We ran r²SCAN+rVV10 on MgZnTe2 in R3m and found that its rms atomic displacement of magnesium per Cartesian direction at 0 K is 0.062 Å, its rms atomic displacement of zinc per Cartesian direction at 0 K is 0.052 Å and its rms atomic displacement of tellurium per Cartesian direction at 0 K is 0.042 Å.
When monoclinic Ca2CrNbO6 in P2_1/c, no. 14 is calculated with r²SCAN+U, the rms atomic displacement of calcium per Cartesian direction at 0 K is 0.048 Å, the rms atomic displacement of chromium per Cartesian direction at 0 K is 0.035 Å, the rms atomic displacement of niobium per Cartesian direction at 0 K is 0.031 Å and the rms atomic displacement of oxygen per Cartesian direction at 0 K is 0.055 Å.
We ran r²SCAN+rVV10 on NiAs-type MnTe and found that its rms atomic displacement of manganese per Cartesian direction at 0 K is 0.054 Å and its rms atomic displacement of tellurium per Cartesian direction at 0 K is 0.039 Å.
When triclinic Sr2Co(SeO3)3 in P-1, no. 2 is calculated with r²SCAN+U, the rms atomic displacement of strontium per Cartesian direction at 0 K is 0.043 Å, the rms atomic displacement of cobalt per Cartesian direction at 0 K is 0.044 Å, the rms atomic displacement of selenium per Cartesian direction at 0 K is 0.040 Å and the rms atomic displacement of oxygen per Cartesian direction at 0 K is 0.065 Å.
We ran DFT (r2SCAN) on KNaZnP2O7 in P21/c and found that its rms atomic displacement of potassium per Cartesian direction at 0 K is 0.070 Å, its rms atomic displacement of sodium per Cartesian direction at 0 K is 0.064 Å, its rms atomic displacement of zinc per Cartesian direction at 0 K is 0.045 Å, its rms atomic displacement of phosphorus per Cartesian direction at 0 K is 0.045 Å and its rms atomic displacement of oxygen per Cartesian direction at 0 K is 0.064 Å.
We ran DFT (r2SCAN) on CuInS2 in Pna21 and found that its rms atomic displacement of copper per Cartesian direction at 0 K is 0.054 Å, its rms atomic displacement of indium per Cartesian direction at 0 K is 0.041 Å and its rms atomic displacement of sulfur per Cartesian direction at 0 K is 0.051 Å.
We ran DFT (r2SCAN) on monoclinic Cu2SiS3 and found that its rms atomic displacement of copper per Cartesian direction at 0 K is 0.053 Å, its rms atomic displacement of silicon per Cartesian direction at 0 K is 0.048 Å and its rms atomic displacement of sulfur per Cartesian direction at 0 K is 0.049 Å.
When trigonal Ag2Sc2TiS6 in P-31m, no. 162 is calculated with DFT (r2SCAN), the rms atomic displacement of silver per Cartesian direction at 0 K is 0.058 Å, the rms atomic displacement of scandium per Cartesian direction at 0 K is 0.047 Å, the rms atomic displacement of titanium per Cartesian direction at 0 K is 0.050 Å and the rms atomic displacement of sulfur per Cartesian direction at 0 K is 0.051 Å.
When A15 V3Au is calculated with DFT (r2SCAN), the rms atomic displacement of vanadium per Cartesian direction at 0 K is 0.043 Å and the rms atomic displacement of gold per Cartesian direction at 0 K is 0.030 Å.
When orthorhombic RbDy2CuSe4 in Cmcm, no. 63 is calculated with r²SCAN+rVV10, the rms atomic displacement of rubidium per Cartesian direction at 0 K is 0.049 Å, the rms atomic displacement of dysprosium per Cartesian direction at 0 K is 0.036 Å, the rms atomic displacement of copper per Cartesian direction at 0 K is 0.052 Å and the rms atomic displacement of selenium per Cartesian direction at 0 K is 0.043 Å.
When rhombohedral Ba4IrO6 in R-3c, no. 167 is calculated with DFT (r2SCAN), the rms atomic displacement of barium per Cartesian direction at 0 K is 0.037 Å, the rms atomic displacement of iridium per Cartesian direction at 0 K is 0.028 Å and the rms atomic displacement of oxygen per Cartesian direction at 0 K is 0.060 Å.
We ran r²SCAN+rVV10 on orthorhombic Sr3SiO in Pnma, no. 62 and found that its rms atomic displacement of strontium per Cartesian direction at 0 K is 0.046 Å, its rms atomic displacement of silicon per Cartesian direction at 0 K is 0.060 Å and its rms atomic displacement of oxygen per Cartesian direction at 0 K is 0.061 Å.
When tetradymite-type Sb2Te2Se in R-3m is calculated with r²SCAN+rVV10, the rms atomic displacement of antimony per Cartesian direction at 0 K is 0.044 Å, the rms atomic displacement of tellurium per Cartesian direction at 0 K is 0.042 Å and the rms atomic displacement of selenium per Cartesian direction at 0 K is 0.046 Å.
We ran DFT (r2SCAN) on monoclinic AgCrHfS4 in Cm, no. 8 and found that its rms atomic displacement of silver per Cartesian direction at 0 K is 0.060 Å, its rms atomic displacement of chromium per Cartesian direction at 0 K is 0.043 Å, its rms atomic displacement of hafnium per Cartesian direction at 0 K is 0.035 Å and its rms atomic displacement of sulfur per Cartesian direction at 0 K is 0.049 Å.
When LiSr2Fe2N3 in C2/c is calculated with DFT (r2SCAN), the rms atomic displacement of lithium per Cartesian direction at 0 K is 0.084 Å, the rms atomic displacement of strontium per Cartesian direction at 0 K is 0.040 Å, the rms atomic displacement of iron per Cartesian direction at 0 K is 0.041 Å and the rms atomic displacement of nitrogen per Cartesian direction at 0 K is 0.059 Å.
When rhombohedral SrIn2SnO6 in R-3, no. 148 is calculated with DFT (r2SCAN), the rms atomic displacement of strontium per Cartesian direction at 0 K is 0.042 Å, the rms atomic displacement of indium per Cartesian direction at 0 K is 0.033 Å, the rms atomic displacement of tin per Cartesian direction at 0 K is 0.031 Å and the rms atomic displacement of oxygen per Cartesian direction at 0 K is 0.054 Å.
When tetragonal ordered MgSn0.5Si0.5As2 in I-4, no. 82 is calculated with r²SCAN+rVV10, the rms atomic displacement of magnesium per Cartesian direction at 0 K is 0.061 Å, the rms atomic displacement of tin per Cartesian direction at 0 K is 0.039 Å, the rms atomic displacement of silicon per Cartesian direction at 0 K is 0.049 Å and the rms atomic displacement of arsenic per Cartesian direction at 0 K is 0.044 Å.
We ran r²SCAN+rVV10 on tetragonal SrCaSb in I4/mmm, no. 139 and found that its rms atomic displacement of strontium per Cartesian direction at 0 K is 0.047 Å, its rms atomic displacement of calcium per Cartesian direction at 0 K is 0.055 Å and its rms atomic displacement of antimony per Cartesian direction at 0 K is 0.041 Å.
We ran r²SCAN+U on NaCrGe2O6 pyroxene and found that its rms atomic displacement of sodium per Cartesian direction at 0 K is 0.065 Å, its rms atomic displacement of chromium per Cartesian direction at 0 K is 0.036 Å, its rms atomic displacement of germanium per Cartesian direction at 0 K is 0.035 Å and its rms atomic displacement of oxygen per Cartesian direction at 0 K is 0.056 Å.
When orthorhombic Ag3TaSe2S2 in Cmm2, no. 35 is calculated with r²SCAN+rVV10, the rms atomic displacement of silver per Cartesian direction at 0 K is 0.054 Å, the rms atomic displacement of tantalum per Cartesian direction at 0 K is 0.034 Å, the rms atomic displacement of selenium per Cartesian direction at 0 K is 0.047 Å and the rms atomic displacement of sulfur per Cartesian direction at 0 K is 0.054 Å.
We ran r²SCAN+U on rhombohedral CuNiF6 in R-3, no. 148 and found that its rms atomic displacement of copper per Cartesian direction at 0 K is 0.037 Å, its rms atomic displacement of nickel per Cartesian direction at 0 K is 0.037 Å and its rms atomic displacement of fluorine per Cartesian direction at 0 K is 0.061 Å.
When columbite CaNb2O6 is calculated with DFT (r2SCAN), the rms atomic displacement of calcium per Cartesian direction at 0 K is 0.048 Å, the rms atomic displacement of niobium per Cartesian direction at 0 K is 0.033 Å and the rms atomic displacement of oxygen per Cartesian direction at 0 K is 0.057 Å.
When Rb3Fe2S4 in Pnma is calculated with r²SCAN+rVV10, the rms atomic displacement of rubidium per Cartesian direction at 0 K is 0.054 Å, the rms atomic displacement of iron per Cartesian direction at 0 K is 0.048 Å and the rms atomic displacement of sulfur per Cartesian direction at 0 K is 0.058 Å.
When cubic Zr2C is calculated with DFT (r2SCAN), the rms atomic displacement of zirconium per Cartesian direction at 0 K is 0.033 Å and the rms atomic displacement of carbon per Cartesian direction at 0 K is 0.054 Å.